Crystal, Symmetry, Case, Theory, Remark, Electron effective mass m* [m₀]
Au3Ba6SbAs2, "Immm, no. 71", -, MGGAC, doubtful, 0.20
SnGeS3, "P2_1/c, no. 14", -, r2SCAN+rVV10, -, 1.05
CuGa2AsSe2, Cmc21, -, r2SCAN meta-GGA, -, 0.07
AlPSiS, "P3m1, no. 156", "ultrathin sheet, 1L", r2SCAN+D3(BJ)-ATM, -, 0.74
BaSrSnO4, Cmc21, -, DFT (PBEsol), -, 0.39
Ag2B2SSe3, "C2, no. 5", -, vdW-DF-cx, -, 0.28
ThCsS2F, "P2_1/m, no. 11", -, SOGGA, doubtful, 1.00
Mg2GeSiN4, Pmn21, -, OFR2, -, 0.29
hafnium(IV) sulfide (HfS2), "R-3m, no. 166", -, rVV10, -, 0.54
Ga4Se3S, "Pmc2_1, no. 26", -, DFT-LDA, -, 0.14
Li2BrI, I-42d, -, r2SCAN+D4, -, 0.38
Na4MgZnCl4Br4, Immm, -, rMS-RPBEl, -, 0.54